compound; space group; case; functional; remark; result
HgBeSi2P4; I-4; -; HSE06; -; "calculated smallest direct gap 2.14 eV; calculated band gap including spin-orbit coupling 1.85 eV"
InCaSb; Cmcm; -; HSE06; -; calculated bandgap energy 0.0 eV
Ga4CdAs4S; R3m; -; HSE06; -; calculated bandgap energy 1.2 eV
wurtzite-derived MoZn3N4; -; neutral vacancy on the Zn sublattice; r2SCAN; unsure; change in net magnetic moment per vacancy 0.00 Bohr magnetons